Task: estimate the LAK on r²SCAN geometries result for an H atom (neighbours Ga at 1.59 Å (which has 4 O); nearest O at 2.53 and 2.57 Å) at an O vacancy holding one H (charge 0; as H on metal; the missing O was bonded to 3 Ga; nearest metals Ga at 1.6 Å, Ga at 1.7 Å, Ga at 1.9 Å, Zn at 3.2 Å and Ga at 3.3 Å) in a-Ga-Zn-O (cation ratio Ga:Zn = 5:1) (remark: not checked against measurements; a learned potential made the glass; this form is never the stable one in HSE06).
Answer: one-third of the trace of the ¹H hyperfine tensor 14.8 MHz, ¹H hyperfine coupling tensor principal component (smallest in magnitude) 12.7 MHz, ¹H A-tensor principal value (middle by absolute value) 12.7 MHz and strongest principal hyperfine coupling to the hydrogen-1 nucleus 19.1 MHz

Q: What does r²SCAN give for an H atom (neighbours Zn at 1.62 Å (which has 3 O), Zn at 1.64 Å (3 O); nearest O at 2.60 and 2.81 Å) at an O vacancy holding one H (charge 0; as H on metal; the missing O was bonded to 3 Zn; nearest metals Zn at 1.6 Å, Zn at 1.7 Å, Zn at 2.8 Å, Zn at 3.1 Å and In at 3.2 Å) in a-In-Zn-O (cation ratio In:Zn = 1:2) (remark: not checked against measurements; a learned potential made the glass; this form is never the stable one in HSE06)?
A: The one-third of the trace of the ¹H hyperfine tensor is 9.3 MHz, the ¹H hyperfine coupling tensor principal component (smallest in magnitude) is 7.7 MHz, the ¹H A-tensor principal value (middle by absolute value) is 8.0 MHz and the strongest principal hyperfine coupling to the hydrogen-1 nucleus is 12.1 MHz.

Task: estimate the HSE06 on r²SCAN geometries result for an H atom (neighbours Ga at 1.64 Å (which has 4 O), In at 2.07 Å (5 O); nearest O at 2.49 and 2.49 Å) at an O vacancy holding one H (charge 0; as H on metal; the missing O was bonded to 2 In, 1 Ga and 1 Zn; nearest metals Ga at 2.1 Å, In at 2.2 Å, Zn at 2.3 Å, In at 2.3 Å and Zn at 3.3 Å) in InGaZnO₄ in the amorphous phase (remark: not checked against measurements; a learned potential made the glass; the structure isn't a minimum in HSE06; it may ionize in a larger cell; this form is never the stable one in HSE06).
Answer: one-third of the trace of the ¹H hyperfine tensor 28.3 MHz, ¹H hyperfine coupling tensor principal component (smallest in magnitude) 21.7 MHz, ¹H A-tensor principal value (middle by absolute value) 22.6 MHz and strongest principal hyperfine coupling to the hydrogen-1 nucleus 40.4 MHz

Q: What does LAK on r²SCAN geometries give for an H atom (no metal; nearest O at 2.28 and 2.31 Å) with the most spin in its sphere at interstitial H (charge 0; as unbonded H; nearest metals Ga at 2.4 Å, Ga at 2.4 Å, Ga at 2.5 Å, Ga at 2.7 Å and Ga at 3.0 Å) in Ga₂O₃ in the amorphous phase (remark: a learned potential made the glass; this form is never the stable one in HSE06)?
A: The one-third of the trace of the ¹H hyperfine tensor is 1321 MHz, the ¹H hyperfine coupling tensor principal component (smallest in magnitude) is 1314 MHz, the ¹H A-tensor principal value (middle by absolute value) is 1322 MHz and the strongest principal hyperfine coupling to the hydrogen-1 nucleus is 1326 MHz.

Task: estimate the r²SCAN result for an H atom (neighbours Zn at 1.64 Å (which has 3 O), Ga at 1.80 Å (4 O); nearest O at 2.51 and 2.56 Å) at an O vacancy holding one H (charge 0; as H on metal; the missing O was bonded to 1 In, 1 Ga and 2 Zn; nearest metals Ga at 1.6 Å, Zn at 1.9 Å, In at 2.6 Å, Zn at 2.6 Å and Zn at 3.6 Å) in amorphous In-Ga-Zn-O (In:Ga:Zn = 1:3:2) (remark: not checked against measurements; a learned potential made the glass; it may ionize in a larger cell; this form is never the stable one in HSE06).
Answer: one-third of the trace of the ¹H hyperfine tensor 8.4 MHz, ¹H hyperfine coupling tensor principal component (smallest in magnitude) 7.1 MHz, ¹H A-tensor principal value (middle by absolute value) 7.7 MHz and strongest principal hyperfine coupling to the hydrogen-1 nucleus 10.4 MHz

Q: What does r²SCAN give for an H atom (neighbours Zn at 1.66 Å (which has 3 O), Zn at 1.72 Å (3 O); nearest O at 2.69 and 2.71 Å) at an O vacancy holding one H (charge 0; as H on metal; the missing O was bonded to 5 Zn; nearest metals Zn at 2.0 Å, Zn at 2.2 Å, Zn at 2.2 Å, Zn at 2.4 Å and Zn at 2.4 Å) in a-Ga-Zn-O (cation ratio Ga:Zn = 1:5) (remark: not checked against measurements; a learned potential made the glass; it may ionize in a larger cell; this form is never the stable one in HSE06)?
A: The one-third of the trace of the ¹H hyperfine tensor is 51.8 MHz, the ¹H hyperfine coupling tensor principal component (smallest in magnitude) is 48.8 MHz, the ¹H A-tensor principal value (middle by absolute value) is 49.2 MHz and the strongest principal hyperfine coupling to the hydrogen-1 nucleus is 57.3 MHz.

Q: What does HSE06 on r²SCAN geometries give for an H atom (neighbours In at 1.85 Å (which has 4 O), In at 1.88 Å (4 O); nearest O at 2.57 and 2.59 Å) at an O vacancy holding two H (charge +1; as two H on metals; the missing O was bonded to 3 In and 1 Zn; nearest metals In at 2.2 Å, In at 2.2 Å, In at 2.5 Å, Zn at 2.6 Å and In at 3.3 Å) in amorphous In-Zn oxide (In:Zn = 2:1) (remark: a learned potential made the glass; the structure isn't a minimum in HSE06; this form is never the stable one in HSE06)?
A: The one-third of the trace of the ¹H hyperfine tensor is 51.9 MHz, the ¹H hyperfine coupling tensor principal component (smallest in magnitude) is 48.8 MHz, the ¹H A-tensor principal value (middle by absolute value) is 49.9 MHz and the strongest principal hyperfine coupling to the hydrogen-1 nucleus is 57.1 MHz.

Task: estimate the HSE06 on r²SCAN geometries result for an H atom (neighbours Ga at 1.77 Å (which has 3 O), Zn at 1.86 Å (3 O), Zn at 2.02 Å (3 O); nearest O at 2.70 and 2.73 Å) at an O vacancy holding one H (charge 0; as H on metal; the missing O was bonded to 1 Ga and 3 Zn; nearest metals Ga at 1.8 Å, Zn at 1.9 Å, Zn at 2.2 Å, Zn at 2.7 Å and Zn at 3.3 Å) in amorphous In-Ga-Zn oxide (In:Ga:Zn = 1:3:6) (remark: not checked against measurements; a learned potential made the glass; this form is never the stable one in HSE06).
Answer: one-third of the trace of the ¹H hyperfine tensor 3.6 MHz, ¹H hyperfine coupling tensor principal component (smallest in magnitude) 2.8 MHz, ¹H A-tensor principal value (middle by absolute value) 2.9 MHz and strongest principal hyperfine coupling to the hydrogen-1 nucleus 5.2 MHz

Q: What does HSE06 on r²SCAN geometries give for an H atom (neighbours Ga at 1.61 Å (which has 3 O), In at 2.08 Å (5 O); nearest O at 2.65 and 2.67 Å) at an O vacancy holding one H (charge 0; as H on metal; the missing O was bonded to 2 In, 1 Ga and 1 Zn; nearest metals In at 1.9 Å, In at 2.0 Å, In at 2.6 Å, In at 2.8 Å and Ga at 3.4 Å) in amorphous In-Ga-Zn oxide (In:Ga:Zn = 2:3:1) (remark: not checked against measurements; a learned potential made the glass; this form is never the stable one in HSE06)?
A: The one-third of the trace of the ¹H hyperfine tensor is 8.6 MHz, the ¹H hyperfine coupling tensor principal component (smallest in magnitude) is 7.1 MHz, the ¹H A-tensor principal value (middle by absolute value) is 7.6 MHz and the strongest principal hyperfine coupling to the hydrogen-1 nucleus is 11.0 MHz.

Q: What does HSE06 on r²SCAN geometries give for an H atom (neighbours Zn at 1.92 Å (which has 5 O), In at 1.97 Å (4 O); nearest O at 2.37 and 2.57 Å) with the most spin in its sphere at interstitial H (charge 0; as H on metal; nearest metals Zn at 1.9 Å, In at 2.0 Å, Ga at 2.6 Å, In at 2.9 Å and Zn at 3.0 Å) in amorphous In-Ga-Zn-O (In:Ga:Zn = 3:1:2) (remark: a learned potential made the glass; the structure isn't a minimum in HSE06; this form is never the stable one in HSE06)?
A: The one-third of the trace of the ¹H hyperfine tensor is 829 MHz, the ¹H hyperfine coupling tensor principal component (smallest in magnitude) is 826 MHz, the ¹H A-tensor principal value (middle by absolute value) is 828 MHz and the strongest principal hyperfine coupling to the hydrogen-1 nucleus is 834 MHz.

Q: What does r²SCAN give for an H atom (neighbours Zn at 1.75 Å (which has 4 O), In at 2.23 Å (5 O); nearest O at 2.20 and 2.45 Å) with the most spin in its sphere at interstitial H (charge 0; as H on metal; nearest metals Zn at 1.7 Å, In at 2.2 Å, In at 2.8 Å, In at 3.0 Å and Ga at 3.2 Å) in amorphous In-Ga-Zn-O (In:Ga:Zn = 10:1:1) (remark: a learned potential made the glass; the structure isn't a minimum in HSE06; this form is never the stable one in HSE06)?
A: The one-third of the trace of the ¹H hyperfine tensor is 789 MHz, the ¹H hyperfine coupling tensor principal component (smallest in magnitude) is 786 MHz, the ¹H A-tensor principal value (middle by absolute value) is 787 MHz and the strongest principal hyperfine coupling to the hydrogen-1 nucleus is 793 MHz.

Task: estimate the LAK on r²SCAN geometries result for an H atom (neighbours Zn at 2.05 Å (which has 3 O); nearest O at 2.64 and 2.89 Å; H at 0.764 Å) at an O vacancy holding two H (charge +1; as H2; the missing O was bonded to 2 Ga and 2 Zn; nearest metals Ga at 1.9 Å, Zn at 2.4 Å, Zn at 3.0 Å, Zn at 3.0 Å and Ga at 3.1 Å) in amorphous Ga-Zn oxide (Ga:Zn = 1:1) (remark: not checked against measurements; a learned potential made the glass; this form is never the stable one in HSE06).
Answer: one-third of the trace of the ¹H hyperfine tensor -11.6 MHz, ¹H hyperfine coupling tensor principal component (smallest in magnitude) 2.5 MHz, ¹H A-tensor principal value (middle by absolute value) -18.3 MHz and strongest principal hyperfine coupling to the hydrogen-1 nucleus -18.9 MHz

Task: estimate the HSE06 on r²SCAN geometries result for an H atom (neighbours Ga at 1.79 Å (which has 4 O), In at 1.84 Å (5 O); nearest O at 2.47 and 2.49 Å) at an O vacancy holding one H (charge 0; as H on metal; the missing O was bonded to 1 In and 2 Ga; nearest metals In at 1.9 Å, Zn at 2.0 Å, In at 2.4 Å, In at 2.5 Å and Ga at 3.4 Å) in amorphous In-Ga-Zn-O (In:Ga:Zn = 4:1:1) (remark: not checked against measurements; a learned potential made the glass; the structure isn't a minimum in HSE06; this form is never the stable one in HSE06).
Answer: one-third of the trace of the ¹H hyperfine tensor 8 MHz, ¹H hyperfine coupling tensor principal component (smallest in magnitude) 7.2 MHz, ¹H A-tensor principal value (middle by absolute value) 7.4 MHz and strongest principal hyperfine coupling to the hydrogen-1 nucleus 9.3 MHz

Q: What does LAK on r²SCAN geometries give for an H atom (neighbours In at 1.91 Å (which has 4 O), In at 1.93 Å (5 O); nearest O at 2.64 and 2.80 Å) at an O vacancy holding one H (charge 0; as H on metal; the missing O was bonded to 3 In and 1 Ga; nearest metals Ga at 1.8 Å, In at 2.4 Å, In at 2.5 Å, In at 2.6 Å and Ga at 3.4 Å) in amorphous In-Ga-Zn-O (In:Ga:Zn = 2:1:2) (remark: not checked against measurements; a learned potential made the glass; it may ionize in a larger cell; this form is never the stable one in HSE06)?
A: The one-third of the trace of the ¹H hyperfine tensor is 96 MHz, the ¹H hyperfine coupling tensor principal component (smallest in magnitude) is 90.0 MHz, the ¹H A-tensor principal value (middle by absolute value) is 92.0 MHz and the strongest principal hyperfine coupling to the hydrogen-1 nucleus is 104 MHz.

Task: estimate the LAK on r²SCAN geometries result for an H atom (neighbours Ga at 1.71 Å (which has 3 O), Ga at 1.72 Å (4 O); nearest O at 2.50 and 2.54 Å) at an O vacancy holding one H (charge 0; as H on metal; the missing O was bonded to 3 Ga; nearest metals Ga at 1.7 Å, Ga at 1.9 Å, Ga at 2.2 Å, Zn at 3.1 Å and Ga at 3.1 Å) in a-Ga-Zn-O (cation ratio Ga:Zn = 2:1) (remark: not checked against measurements; a learned potential made the glass; this form is never the stable one in HSE06).
Answer: one-third of the trace of the ¹H hyperfine tensor 135 MHz, ¹H hyperfine coupling tensor principal component (smallest in magnitude) 125 MHz, ¹H A-tensor principal value (middle by absolute value) 126 MHz and strongest principal hyperfine coupling to the hydrogen-1 nucleus 155 MHz

Task: estimate the LAK on r²SCAN geometries result for an H atom (neighbours Zn at 1.71 Å (which has 3 O), Zn at 1.82 Å (4 O), Zn at 2.12 Å (4 O); nearest O at 2.51 and 2.62 Å) at interstitial H (charge 0; as H on metal; nearest metals Zn at 1.7 Å, Zn at 1.8 Å, Zn at 2.1 Å, Zn at 3.0 Å and Zn at 3.1 Å) in a-In-Zn-O (cation ratio In:Zn = 1:5) (remark: a learned potential made the glass; the structure isn't a minimum in HSE06; this form is never the stable one in HSE06).
Answer: one-third of the trace of the ¹H hyperfine tensor 427 MHz, ¹H hyperfine coupling tensor principal component (smallest in magnitude) 425 MHz, ¹H A-tensor principal value (middle by absolute value) 427 MHz and strongest principal hyperfine coupling to the hydrogen-1 nucleus 430 MHz

Q: What does r²SCAN give for an H atom (neighbours Ga at 1.58 Å (which has 3 O); nearest O at 2.69 and 2.75 Å) at an O vacancy holding one H (charge 0; as H on metal; the missing O was bonded to 2 Ga; nearest metals Ga at 1.6 Å, Ga at 1.9 Å, Ga at 2.6 Å, In at 3.2 Å and Ga at 3.5 Å) in a-In-Ga-O (cation ratio In:Ga = 1:2) (remark: not checked against measurements; a learned potential made the glass; it may ionize in a larger cell; this form is never the stable one in HSE06)?
A: The one-third of the trace of the ¹H hyperfine tensor is 169 MHz, the ¹H hyperfine coupling tensor principal component (smallest in magnitude) is 166 MHz, the ¹H A-tensor principal value (middle by absolute value) is 168 MHz and the strongest principal hyperfine coupling to the hydrogen-1 nucleus is 174 MHz.

Q: What does LAK on r²SCAN geometries give for an H atom (neighbours Zn at 1.80 Å (which has 4 O), Zn at 1.90 Å (4 O), In at 2.02 Å (5 O); nearest O at 2.21 and 2.33 Å) with the most spin in its sphere at interstitial H (charge 0; as H on metal; nearest metals Zn at 1.8 Å, Zn at 1.9 Å, In at 2.0 Å, Zn at 2.4 Å and Ga at 3.2 Å) in amorphous In-Ga-Zn-O (In:Ga:Zn = 2:1:1) (remark: a learned potential made the glass; this form is never the stable one in HSE06)?
A: The one-third of the trace of the ¹H hyperfine tensor is 741 MHz, the ¹H hyperfine coupling tensor principal component (smallest in magnitude) is 738 MHz, the ¹H A-tensor principal value (middle by absolute value) is 739 MHz and the strongest principal hyperfine coupling to the hydrogen-1 nucleus is 745 MHz.

Q: What does HSE06 on r²SCAN geometries give for an H atom (neighbours Zn at 1.80 Å (which has 3 O), Zn at 1.81 Å (4 O); nearest O at 2.33 and 2.49 Å) at an O vacancy holding two H (charge +1; as two H on metals; the missing O was bonded to 1 In and 3 Zn; nearest metals In at 1.9 Å, Zn at 2.1 Å, Zn at 2.2 Å, Zn at 2.4 Å and In at 3.3 Å) in a-In-Zn-O (cation ratio In:Zn = 1:3) (remark: a learned potential made the glass; the structure isn't a minimum in HSE06; this form is never the stable one in HSE06)?
A: The one-third of the trace of the ¹H hyperfine tensor is 777 MHz, the ¹H hyperfine coupling tensor principal component (smallest in magnitude) is 773 MHz, the ¹H A-tensor principal value (middle by absolute value) is 777 MHz and the strongest principal hyperfine coupling to the hydrogen-1 nucleus is 780 MHz.

Q: What does r²SCAN give for an H atom (neighbours Zn at 1.68 Å (which has 3 O), Zn at 1.70 Å (3 O); nearest O at 2.22 and 2.37 Å; H at 2.27 Å) at an O vacancy holding two H (charge +1; as two H on metals; the missing O was bonded to 1 In and 3 Zn; nearest metals Zn at 1.8 Å, Zn at 1.9 Å, Zn at 2.1 Å, In at 2.6 Å and Ga at 3.2 Å) in amorphous In-Ga-Zn-O (In:Ga:Zn = 1:1:4) (remark: a learned potential made the glass; this form is never the stable one in HSE06)?
A: The one-third of the trace of the ¹H hyperfine tensor is 550 MHz, the ¹H hyperfine coupling tensor principal component (smallest in magnitude) is 548 MHz, the ¹H A-tensor principal value (middle by absolute value) is 550 MHz and the strongest principal hyperfine coupling to the hydrogen-1 nucleus is 551 MHz.